3C-Ag(100) on cubic NaCl(100) / r2SCAN+rVV10 (remark: this method failed a lab check: work of separation) / ideal work of separation 0.383 J/m2
rock-salt NbN(100)/cubic ScPdSb(100) interface / r2SCAN+rVV10 with HSE06 band edges (remark: this method failed a lab check: a barrier's change between two metals on one substrate) / φBn 0.430 eV / φBp -0.0297 eV
antiferroelectric PbZrO3(100) on cubic CdS(110), lattice match 2 / r2SCAN+rVV10 / ideal work of separation 0.599 J/m2 / smallest cross-interface atomic separation 2.24 Å / interfacial dipole -0.604 eV
NaCl-type TbAs(100)/cubic ZnGa2O4(100) interface / r2SCAN+rVV10 with HSE06 band edges (remark: this method failed a lab check: a barrier's change between two metals on one substrate; 4f levels left out) / φBn 0.789 eV / φBp 3.63 eV
cubic TiC(100) on zinc-blende AgI(100) / r2SCAN+rVV10 (remark: this method failed a lab check: work of separation) / ideal work of separation 0.532 J/m2
GaAs/In0.3125Al0.625Ga0.0625As0.8125P0.1875 interface grown on GaAs(001) / HSE06 + spin-orbit coupling / conduction band step from GaAs to In0.3125Al0.625Ga0.0625As0.8125P0.1875 0.214 eV / valence band step from In0.3125Al0.625Ga0.0625As0.8125P0.1875 to GaAs 0.330 eV / computed band gap of GaAs 1.30 eV / computed band gap of In0.3125Al0.625Ga0.0625As0.8125P0.1875 1.85 eV
GaP/GaAs0.125P0.875 on GaP(110) / HSE06 + spin-orbit coupling / conduction band step from GaP to GaAs0.125P0.875 -0.0123 eV / valence band step from GaAs0.125P0.875 to GaP -0.120 eV / computed band gap of GaP 2.22 eV / computed band gap of GaAs0.125P0.875 2.09 eV
Im-3m Na(100) on F-43m YPtSb(100) / r2SCAN+rVV10 with HSE06 band edges (remark: this method failed a lab check: a barrier's change between two metals on one substrate) / φBn 0.660 eV / φBp -0.0173 eV
palmierite-type Ba3V2O8(01-12) on orthorhombic AlInN2(100) [wurtzite (11-20)] / r2SCAN+rVV10 / ideal work of separation 1.13 J/m2 / smallest cross-interface atomic separation 1.89 Å / interfacial dipole -2.20 eV
tetragonal CuAl2(101) on orthorhombic RuGa2(111), lattice match 2 / r2SCAN+rVV10 (remark: this method failed a lab check: work of separation) / ideal work of separation 2.94 J/m2
ZrTiC (C2/m) / r²SCAN / net magnetization 0.00 μB/atom
body-centered cubic Nb(110) on o-Zr3N4(101) / r2SCAN+rVV10 / smallest cross-interface atomic separation 2.09 Å / interfacial dipole 1.53 eV
cubic CsAu(100) on trigonal Te(10-10) / r2SCAN+rVV10 / ideal work of separation 0.756 J/m2 / smallest cross-interface atomic separation 2.57 Å / interfacial dipole -0.385 eV
cubic TbHg(100) on rhombohedral AgScO2(01-12) / r2SCAN+rVV10 / smallest cross-interface atomic separation 2.13 Å / interfacial dipole -0.395 eV
tetragonal Y2BiO2(001) on tetragonal Li2CN2(213) / r2SCAN+rVV10 (remark: this method failed a lab check: work of separation) / ideal work of separation 0.796 J/m2
I41/amd Sn(101) on R-3m NaN3(01-12) / r2SCAN+rVV10 with HSE06 band edges (remark: this method failed a lab check: a barrier's change between two metals on one substrate) / φBn 2.92 eV / φBp 2.31 eV